Crystal & Case & Functional & Remark & Result \\
\hline
a-Si3N4 surface bearing 4.3 NH2 groups and 4.3 NH groups per nm² & reaction N-H* + MoO2Cl2 → N-MoO2Cl* + HCl at a full inhibitor layer of butanoic acid (bound by nPrCOOH + NH2* → C4H7O2* + NH3; 4.3 per nm²), less one molecule per cell,, 1.16 nm² supercell & r2SCAN+rVV10 & one patch of a glass that a learned potential made; the slab has a lower form & transition-state Bader charge of the reacting N atom -1.62 e; transition-state Bader charge of the reacting H atom 0.43 e; transition-state Bader charge of the reacting Mo atom 2.52 e; transition-state Bader charge of the reacting Cl atom -0.57 e \\
clean GaN(000-1) surface with gallium adatoms in a (2×2) arrangement & reaction CH4(g) → CH3* + H* (dissociative adsorption; CH3 goes to the Ga adatom and H to the N rest atom) at an adatom and the nearest rest atom (bare Ga and bare N), 1.05 nm² surface cell & r2SCAN+rVV10 & - & transition-state Bader charge of the reacting N atom -1.57 e; transition-state Bader charge of the reacting Ga atom 1.51 e; transition-state Bader charge of the reacting C atom -0.40 e; transition-state Bader charge of the reacting H atom 0.38 e \\